formula & symmetry & system & method & result \\
\hline
RuNi$_{2}$Si$_{6}$ & P-3m1 & +0.8% biaxial strain in the (0001) plane & PBE & density of states within about 0.2 eV of the Fermi level 0.258 states/eV per atom \\
PdNi & Pmmn & spins alternating (110) planes & r2SCAN & net magnetic moment 0.00 μB per atom \\